Simulation summary

O2Ru in P4_2/mnm, S bound to the O vacancy, S next to 3 Ru and 1 O / PBEsol on rescaled r²SCAN geometries (remark: not checked against measurements; run without spin, though r2SCAN would give the crystal moments) / ZPE-uncorrected E_bind(S_i–vacancy) with attraction taken as positive 4.86 eV / zero-point-corrected vacancy binding energy E_bind of interstitial S (ZPE from r2SCAN, positive when binding is favorable) 4.90 eV
α-cristobalite SiO2(101) with 4.9 single silanols per nm², reaction O-Co(iPr-amd)* + HCOOH → O-Co(O2CH)* + HiPr-amd (co-reactant's ligand exchange; following O-H* + Co(iPr-amd)2 → O-Co(iPr-amd)* + HiPr-amd; the grafted Co is bonded to one O and one OH of the surface; iPr-amd = N,N'-diisopropylacetamidinato), 1.63 nm² cell / HSE06-D3(BJ)//r²SCAN+rVV10 (remark: not checked against measurements; the reference surface isn't in its lowest form; the reference surface relaxed to a lower form) / pre-reaction adsorption energy, negative when bound -0.71 eV / reaction energy ΔE, separated reactants → separated products 0.30 eV / E(separated products, best site found) − E(separated reactants) 0.06 eV / E(adsorbed products) − E(separated reactants), before desorption -1.36 eV / desorption energy of the gas-phase product 1.65 eV